CaRh3Ge2 [P6/mmm]; HSE06 (remark: doubtful); density of states within about 0.4 eV of the Fermi energy 0.301 states/eV per atom
Sr2PdZn5 [P21/m], Cu substituting for Zn (3-fold site), 1 in 20; r²SCAN; density of states within about 0.4 eV of the Fermi energy 0.440 states/eV per atom
Ca3Mg2Ag [C2/m], neutral B interstitial, 36-atom cell; HSE06; density of states within about 0.4 eV of the Fermi energy 0.590 states/eV per atom
Sr2Pd3P3 [Immm], substitutional Ca impurity at the Sr site (CaSr) (next to 6 P and 8 Pd), dopant: Ca, 25%; AM05; density of states within about 0.4 eV of the Fermi energy 0.375 states/eV per atom
WPt2 [Immm]; HSE12; density of states within about 0.4 eV of the Fermi energy 0.373 states/eV per atom
Cu3Au-type Ni3Sn, substitutional W impurity at the Ni site (WNi), 1-in-24 replacement; HSE06; density of states within about 0.4 eV of the Fermi energy 0.443 states/eV per atom
V5BGe3 [P63/mcm], substitutional Cr impurity at the vanadium site (Cr_V) (8-fold site), 1-in-20 replacement; PBEsol; density of states within about 0.4 eV of the Fermi energy 0.765 states/eV per atom
Ba2Nb13AgO18 [Fmm2]; PBEsol; density of states within about 0.4 eV of the Fermi energy 0.325 states/eV per atom
Nb4Cr4CN3 [Amm2], substitutional Cl impurity at the N site (ClN) (site 2 of 2), 1-in-6 replacement; r²SCAN; density of states within about 0.4 eV of the Fermi energy 0.395 states/eV per atom
Pd4Au7 [P-1]; LDA; density of states within about 0.4 eV of the Fermi energy 0.510 states/eV per atom
Ti3Sn [Pm-3m], Ca substituting for Sn, 1 in 8; TM; density of states within about 0.4 eV of the Fermi energy 1.397 states/eV per atom
Ba8CuGa2 [C2/m]; r²SCAN; density of states within about 0.4 eV of the Fermi energy 0.951 states/eV per atom
NbRh7 [Fm-3m], neutral antisite Nb on the Rh sublattice (NbRh) (next to 12 Rh), 32-atom supercell; PBEsol; density of states within about 0.4 eV of the Fermi energy 1.005 states/eV per atom
Sc3S4 [P-1], substitutional Te impurity at the S site (TeS) (5-fold site), 1-in-16 replacement; rMS-RPBEl; density of states within about 0.4 eV of the Fermi energy 0.312 states/eV per atom
La3Rh2CuIn3 [P31m], neutral antisite In on the La sublattice (InLa), 27-atom supercell; HSE12; density of states within about 0.4 eV of the Fermi energy 0.447 states/eV per atom
NaBa2Ta3O9 [P-3m1], neutral native Ta interstitial (Ta_i), 30-atom supercell; rev-vdW-DF2; density of states within about 0.4 eV of the Fermi energy 0.233 states/eV per atom
Mg3TiRh4 [R-3m], neutral Mg vacancy (VMg) (next to 6 Mg and 8 Rh), 32-atom supercell; TM; density of states within about 0.4 eV of the Fermi energy 0.463 states/eV per atom
HfPd4Te5Se5 [P3m1]; rMGGAC; density of states within about 0.4 eV of the Fermi energy 0.370 states/eV per atom
IrPdPtAgO6 [R3]; PBEsol; density of states within about 0.4 eV of the Fermi energy 0.625 states/eV per atom; isotropic shear modulus μ (Hill approximation) 26.31 GPa; Young's modulus (Voigt–Reuss–Hill average) 75.28 GPa; second-order elastic constant C11 253.9 GPa; second-order elastic constant C12 192.0 GPa; second-order elastic constant C13 155.5 GPa
Ga4Al4N7As [Cm], Zn substituting for Al (site 1 of 4), 1 in 8; r²SCAN; density of states within about 0.4 eV of the Fermi energy 0.017 states/eV per atom
LaRh6Sn4 [P-6m2], substitutional In impurity at the Sn site (InSn) (6-fold site), dopant: In, 25%; HSE06; density of states within about 0.4 eV of the Fermi energy 0.372 states/eV per atom
Ag9Zn2Al [P4/mmm]; LDA; density of states within about 0.4 eV of the Fermi energy 0.288 states/eV per atom
TaRuCu2Pt2 [Imm2]; HSE03; density of states within about 0.4 eV of the Fermi energy 0.594 states/eV per atom
V [Im-3m], Co substituting for V, 3.12% Co; HISS; density of states within about 0.4 eV of the Fermi energy 1.053 states/eV per atom
WMo8 [I4/mmm]; vdW-DF-C09; density of states within about 0.4 eV of the Fermi energy 0.642 states/eV per atom
In4BiSb3 [I4mm]; LDA; density of states within about 0.4 eV of the Fermi energy 0.339 states/eV per atom
WRu6Al5 [Cmmm], neutral Al vacancy (VAl) (site 3 of 3), 36-atom supercell; HSE06; density of states within about 0.4 eV of the Fermi energy 0.468 states/eV per atom
Ga4Al2PBi5 [R3]; EV93; density of states within about 0.4 eV of the Fermi energy 0.065 states/eV per atom
Zr2CN [P3m1]; LDA; density of states within about 0.4 eV of the Fermi energy 0.256 states/eV per atom
YCu2Sb2S2O4 [I4/mmm], neutral antisite Sb on the Cu sublattice (SbCu), 44-atom supercell; HISS; density of states within about 0.4 eV of the Fermi energy 0.153 states/eV per atom
Ti10Sn7 [P-31m], substitutional vanadium impurity at the Ti site (14-fold site), 1-in-20 replacement; r²SCAN; density of states within about 0.4 eV of the Fermi energy 0.793 states/eV per atom
Hf2Ga2Al [P4/mbm]; TM; density of states within about 0.4 eV of the Fermi energy 0.444 states/eV per atom